Computed values

With HSE06, we obtain for CaRh₆As₄ [P-6m2] (DFT-r2SCAN optimised crystal structure) a product of bulk resistivity and electron mean free path for current along a, with constant mean free path of 19.5 ×10⁻¹⁶ Ω m², a resistivity–mean free path product for transport along c, constant-λ approximation of 18.2 ×10⁻¹⁶ Ω m² and a ρλ (constant λ, from direction-averaged σ) of 19.1 ×10⁻¹⁶ Ω m².